{"formula": "YMg7Cu5", "sg": "Imm2", "xc": "DFT (r2SCAN)", "electrons per atom (filled shells, Y 4d)": 2.7, "band centre from the Fermi level (filled shells, Y 4d) [eV]": -1.65, "electrons per atom (filled shells, Cu 3d)": 9.8, "band centre from the Fermi level (filled shells, Cu 3d) [eV]": -3.10}
{"formula": "Mg6CuIn", "sg": "I4/mmm", "xc": "DFT (r2SCAN)", "permittivity at 633 nm (ε1)": -32, "permittivity at 633 nm (ε2)": 14}
{"formula": "Ta2Se", "sg": "P4/nmm", "xc": "r²SCAN+rVV10", "unscreened plasma energy of free electrons [eV]": 2.88, "least unscreened plasma energy over polarisations [eV]": 2.18, "lowest plasmon [eV]": 22.16, "plasmonic quality −ε1/ε2 at 633 nm": 0.14, "sunlight absorbed by an opaque piece [%]": 45, "daylight through a 10 nm film [%]": 32}
{"formula": "NiPdB", "sg": "Fdd2", "xc": "DFT (r2SCAN)", "resistivity times mean free path along worst axis [×10⁻¹⁶ Ω m²]": 17.2}